| formula | space group | functional | TC [K] | mean-field estimate of the ordering temperature [K] | Weiss temperature θW [K] | total magnon bandwidth W_mag [meV] | magnon stiffness [meV Å²] | A_exch [pJ/m] |
|---|---|---|---|---|---|---|---|---|
| Mg2MnGaN4 | Pmn21, no. 31 | r2SCAN meta-GGA | 12 | 19 | 19 | 13 | 12 | 0.10 |